Calculated properties

compound  case  theory  remark  initial-state O 1s core-level shift (CLS) from the mean O binding energy in the defect-free film [eV]  initial-state oxygen 1s core-electron binding energy minus that of the same atom without the defect [eV]
InGaZnO4 in a low-density amorphous state at 5.53 g/cm³  O atom (bonded to 2 In and 1 Ga; 3.45 Å from the defect) at an O vacancy holding one H (charge +1; as H on metal; the missing O was bonded to 2 In and 1 Ga; nearest metals Ga at 2.0 Å, In at 2.1 Å, In at 2.7 Å, Ga at 3.0 Å and Zn at 3.3 Å)  DFT (r2SCAN)  not checked against measurements; a learned potential made the glass; without the cell's charged background, about 0.2 eV higher per unit of positive charge; with the core hole its sign may differ  -0.51  0.00